First-principles data

amorphous gallium-zinc oxide (1:1 Ga:Zn), Ga atom (bonded to 4 O; 3.86 Å from the defect) at an O vacancy holding one H (charge -1; as H on metal; the missing O was bonded to 1 Ga and 3 Zn; nearest metals Zn at 1.7 Å, Ga at 1.7 Å, Zn at 1.8 Å, Zn at 2.1 Å and Zn at 3.7 Å) by r²SCAN (remark: not checked against measurements; a learned potential made the glass; it may ionize in a larger cell; metals trap two of the electrons; without the cell's charged background, about 0.2 eV higher per unit of positive charge; with the core hole its sign may differ) → ΔE$_{B}$(Ga 1s, initial state) with respect to the pristine-film Ga average 0.19 eV, initial-state gallium 1s core-electron binding energy minus that of the same atom without the defect -0.04 eV
amorphous gallium-zinc oxide (5:1 Ga:Zn), Ga atom (bonded to 4 O; 2.82 Å from the defect) at interstitial H (charge -1; as H on metal; nearest metals Ga at 1.5 Å, Ga at 2.7 Å, Ga at 2.8 Å, Ga at 3.2 Å and Zn at 3.4 Å) by r²SCAN (remark: not checked against measurements; a learned potential made the glass; usually not the lowest form at this charge; without the cell's charged background, about 0.2 eV higher per unit of positive charge; with the core hole its sign may differ) → ΔE$_{B}$(Ga 1s, initial state) with respect to the pristine-film Ga average 0.13 eV, initial-state gallium 1s core-electron binding energy minus that of the same atom without the defect 0.08 eV
amorphous indium-gallium oxide (2:1 In:Ga), Ga atom (neighbours O at 1.89, 1.95, 1.97 and 1.98 Å; H at 1.65 Å; nearest metal Ga at 3.10 Å; 1.65 Å from the defect) at an O vacancy holding one H (charge +1; as H on metal; the missing O was bonded to 1 In and 2 Ga; nearest metals In at 1.6 Å, Ga at 1.9 Å, Ga at 3.2 Å, In at 3.2 Å and Ga at 3.3 Å) by r²SCAN (remark: not checked against measurements; a learned potential made the glass; includes a lasting rearrangement of the glass; without the cell's charged background, about 0.2 eV higher per unit of positive charge; with the core hole its sign may differ) → ΔE$_{B}$(Ga 1s, initial state) with respect to the pristine-film Ga average -0.12 eV, initial-state gallium 1s core-electron binding energy minus that of the same atom without the defect -0.17 eV
amorphous In-Ga oxide (In:Ga = 1:2), Ga atom (with a share of the trapped electrons; neighbours O at 1.85, 1.92 and 1.92 Å; nearest metal In at 2.57 Å; 5.11 Å from the defect) at an O vacancy holding one H (charge -1; as H on metal; the missing O was bonded to 1 In and 3 Ga; nearest metals Ga at 1.4 Å, Ga at 2.0 Å, Ga at 2.3 Å, In at 3.1 Å and Ga at 3.3 Å) by r²SCAN (remark: not checked against measurements; a learned potential made the glass; metals trap two of the electrons, and in HSE06 such forms are almost never as stable as charge +1; without the cell's charged background, about 0.2 eV higher per unit of positive charge; with the core hole its sign may differ) → ΔE$_{B}$(Ga 1s, initial state) with respect to the pristine-film Ga average -0.01 eV, initial-state gallium 1s core-electron binding energy minus that of the same atom without the defect -0.27 eV
amorphous InGaZnO$_{4}$ with a low mass density of 5.53 g cm⁻³, Ga atom (bonded to 4 O; 3.24 Å from the defect) at interstitial H (charge -1; as H on metal; nearest metals Ga at 1.5 Å, Ga at 2.7 Å, Ga at 2.8 Å, Ga at 3.2 Å and Zn at 3.3 Å) by r²SCAN (remark: not checked against measurements; a learned potential made the glass; usually not the lowest form at this charge; includes a lasting rearrangement of the glass; without the cell's charged background, about 0.2 eV higher per unit of positive charge; with the core hole its sign may differ) → ΔE$_{B}$(Ga 1s, initial state) with respect to the pristine-film Ga average -0.21 eV, initial-state gallium 1s core-electron binding energy minus that of the same atom without the defect -0.44 eV
amorphous oxide with a metal composition of In:Ga:Zn = 1:1:4, Ga atom (neighbours O at 1.83, 1.84 and 1.86 Å; H at 1.65 Å; nearest metal Zn at 3.08 Å; 1.65 Å from the defect) at an O vacancy holding one H (charge +1; as H on metal; the missing O was bonded to 1 Ga and 2 Zn; nearest metals Ga at 1.8 Å, Zn at 2.1 Å, Zn at 2.8 Å, Zn at 3.2 Å and Zn at 3.3 Å) by r²SCAN (remark: not checked against measurements; a learned potential made the glass; without the cell's charged background, about 0.2 eV higher per unit of positive charge; with the core hole its sign may differ) → ΔE$_{B}$(Ga 1s, initial state) with respect to the pristine-film Ga average 0.81 eV, initial-state gallium 1s core-electron binding energy minus that of the same atom without the defect 0.64 eV
am-Ga$_{2}$O$_{3}$, Ga atom (bonded to 4 O; to 5 O without the defect; 2.28 Å from the defect) at an O vacancy holding two H (charge +2; as one H on metal and a hydroxyl; the missing O was bonded to 3 Ga; nearest metals Ga at 1.8 Å, Ga at 1.9 Å, Ga at 2.3 Å, Ga at 3.0 Å and Ga at 3.7 Å) by r²SCAN (remark: not checked against measurements; a learned potential made the glass; without the cell's charged background, about 0.2 eV higher per unit of positive charge; with the core hole its sign may differ) → ΔE$_{B}$(Ga 1s, initial state) with respect to the pristine-film Ga average 0.55 eV, initial-state gallium 1s core-electron binding energy minus that of the same atom without the defect 0.69 eV
amorphous indium-gallium oxide (1:5 In:Ga), Ga atom (with a share of the trapped electrons; neighbours O at 1.90, 1.96 and 1.96 Å; nearest metal Ga at 2.48 Å; 2.41 Å from the defect) at interstitial H (charge -1; as a hydroxyl; nearest metals Ga at 2.4 Å, Ga at 2.5 Å, In at 2.6 Å, Ga at 3.0 Å and Ga at 3.1 Å) by r²SCAN (remark: not checked against measurements; a learned potential made the glass; metals trap two of the electrons, and in HSE06 such forms are almost never as stable as charge +1; without the cell's charged background, about 0.2 eV higher per unit of positive charge; with the core hole its sign may differ) → ΔE$_{B}$(Ga 1s, initial state) with respect to the pristine-film Ga average 0.05 eV, initial-state gallium 1s core-electron binding energy minus that of the same atom without the defect -0.10 eV
amorphous Ga-Zn oxide (Ga:Zn = 2:1), Ga atom (neighbours O at 1.82, 1.87 and 1.89 Å; H at 1.59 Å; nearest metal Zn at 2.95 Å; 1.59 Å from the defect) at an O vacancy holding one H (charge +1; as H on metal; the missing O was bonded to 2 Ga and 1 Zn; nearest metals Ga at 1.9 Å, Zn at 2.0 Å, Ga at 2.5 Å, Ga at 2.5 Å and Zn at 3.5 Å) by r²SCAN (remark: not checked against measurements; a learned potential made the glass; includes a lasting rearrangement of the glass; without the cell's charged background, about 0.2 eV higher per unit of positive charge; with the core hole its sign may differ) → ΔE$_{B}$(Ga 1s, initial state) with respect to the pristine-film Ga average 0.51 eV, initial-state gallium 1s core-electron binding energy minus that of the same atom without the defect 0.42 eV
amorphous oxide with a metal composition of In:Ga:Zn = 2:3:1, Ga atom (bonded to 4 O; 3.81 Å from the defect) at an O vacancy holding one H (charge +1; as H on metal; the missing O was bonded to 2 Ga and 1 Zn; nearest metals Ga at 1.7 Å, Zn at 2.2 Å, Ga at 2.2 Å, Zn at 2.8 Å and Ga at 3.2 Å) by r²SCAN (remark: not checked against measurements; a learned potential made the glass; includes a lasting rearrangement of the glass; without the cell's charged background, about 0.2 eV higher per unit of positive charge; with the core hole its sign may differ) → ΔE$_{B}$(Ga 1s, initial state) with respect to the pristine-film Ga average 0.05 eV, initial-state gallium 1s core-electron binding energy minus that of the same atom without the defect 0.12 eV
amorphous oxide with a metal composition of In:Ga:Zn = 1:2:1, Ga atom (with a share of the trapped electrons; neighbours O at 1.88, 1.90 and 1.93 Å; nearest metal In at 2.70 Å; 1.42 Å from the defect) at an O vacancy (charge 0; the missing O was bonded to 1 In and 3 Ga; nearest metals Ga at 1.4 Å, In at 2.0 Å, Ga at 2.3 Å, Ga at 2.6 Å and Ga at 3.5 Å) by r²SCAN (remark: not checked against measurements; a learned potential made the glass; with the core hole its sign may differ) → ΔE$_{B}$(Ga 1s, initial state) with respect to the pristine-film Ga average 0.21 eV, initial-state gallium 1s core-electron binding energy minus that of the same atom without the defect 0.00 eV
amorphous oxide with a metal composition of In:Ga:Zn = 1:4:1, Ga atom (neighbours O at 1.84, 1.87 and 1.93 Å; H at 1.58 Å; nearest metal In at 3.05 Å; 1.58 Å from the defect) at an O vacancy holding one H (charge +1; as H on metal; the missing O was bonded to 1 In, 2 Ga and 1 Zn; nearest metals Ga at 1.8 Å, In at 2.3 Å, Ga at 2.8 Å, Zn at 2.9 Å and Zn at 3.2 Å) by r²SCAN (remark: not checked against measurements; a learned potential made the glass; without the cell's charged background, about 0.2 eV higher per unit of positive charge; with the core hole its sign may differ) → ΔE$_{B}$(Ga 1s, initial state) with respect to the pristine-film Ga average 0.68 eV, initial-state gallium 1s core-electron binding energy minus that of the same atom without the defect 0.50 eV
amorphous indium-gallium oxide (1:1 In:Ga), Ga atom (bonded to 5 O; 3.01 Å from the defect) at an O vacancy holding two H (charge 0; as two H on metals; the missing O was bonded to 2 In and 1 Ga; nearest metals Ga at 1.7 Å, In at 2.2 Å, In at 2.2 Å, In at 3.6 Å and Ga at 3.7 Å) by r²SCAN (remark: not checked against measurements; a learned potential made the glass; with the core hole its sign may differ) → ΔE$_{B}$(Ga 1s, initial state) with respect to the pristine-film Ga average 0.12 eV, initial-state gallium 1s core-electron binding energy minus that of the same atom without the defect 0.01 eV
amorphous oxide with a metal composition of In:Ga:Zn = 3:1:2, Ga atom (bonded to 4 O; 2.43 Å from the defect) at interstitial H (charge +1; as a hydroxyl; nearest metals In at 2.4 Å, In at 2.4 Å, Ga at 2.4 Å, Zn at 2.6 Å and Zn at 3.2 Å) by r²SCAN (remark: not checked against measurements; a learned potential made the glass; without the cell's charged background, about 0.2 eV higher per unit of positive charge; with the core hole its sign may differ) → ΔE$_{B}$(Ga 1s, initial state) with respect to the pristine-film Ga average 0.10 eV, initial-state gallium 1s core-electron binding energy minus that of the same atom without the defect 0.11 eV
amorphous oxide with a metal composition of In:Ga:Zn = 3:2:1, Ga atom (bonded to 4 O; 3.22 Å from the defect) at interstitial H (charge +1; as a hydroxyl; nearest metals Ga at 2.4 Å, In at 2.5 Å, In at 2.8 Å, In at 2.9 Å and In at 3.0 Å) by r²SCAN (remark: not checked against measurements; a learned potential made the glass; without the cell's charged background, about 0.2 eV higher per unit of positive charge; with the core hole its sign may differ) → ΔE$_{B}$(Ga 1s, initial state) with respect to the pristine-film Ga average 0.32 eV, initial-state gallium 1s core-electron binding energy minus that of the same atom without the defect -0.01 eV
amorphous oxide with a metal composition of In:Ga:Zn = 2:1:1, Ga atom (bonded to 5 O; 3.96 Å from the defect) at interstitial H (charge -1; as a hydroxyl; nearest metals In at 2.4 Å, Ga at 2.5 Å, In at 2.8 Å, In at 2.8 Å and In at 3.2 Å) by r²SCAN (remark: not checked against measurements; a learned potential made the glass; it may ionize in a larger cell; metals trap two of the electrons, and in HSE06 such forms are almost never as stable as charge +1; includes a lasting rearrangement of the glass; without the cell's charged background, about 0.2 eV higher per unit of positive charge; with the core hole its sign may differ) → ΔE$_{B}$(Ga 1s, initial state) with respect to the pristine-film Ga average -0.19 eV, initial-state gallium 1s core-electron binding energy minus that of the same atom without the defect 0.06 eV